Calculated properties

Crystal & Space group & Case & Functional & Remark & Result \\
\hline
copper(III) oxide & #43 & T/K = 300 & r2SCAN meta-GGA & - & 50% thermal conductivity accumulation frequency 84 1/cm; 90% thermal conductivity accumulation frequency 168 1/cm \\
CuPtRhS4 & #74 & - & r2SCAN meta-GGA & - & Cu root mean square displacement (1D RMSD) at 298 K 0.098 angstrom; Pt root mean square displacement (1D RMSD) at 298 K 0.060 angstrom; Rh root mean square displacement (1D RMSD) at 298 K 0.062 angstrom; S root mean square displacement (1D RMSD) at 298 K 0.071 angstrom \\
lithium scandium pyrophosphate & #4 & - & r2SCAN meta-GGA & - & Li rms displacement from equilibrium along a, ⟨u_a²⟩^(1/2), at 298 K 0.132 angstrom; b-axis RMS displacement of Li at 298 K 0.111 angstrom; r.m.s. amplitude of thermal vibration of Li along the c-axis at T = 298 K 0.127 angstrom; Sc rms displacement from equilibrium along a, ⟨u_a²⟩^(1/2), at 298 K 0.074 angstrom; b-axis RMS displacement of Sc at 298 K 0.072 angstrom; r.m.s. amplitude of thermal vibration of Sc along the c-axis at T = 298 K 0.078 angstrom \\
GaAlVF6 & #149 & - & r2SCAN+U & without LO-TO splitting & highest optical phonon frequency at Γ 568 1/cm \\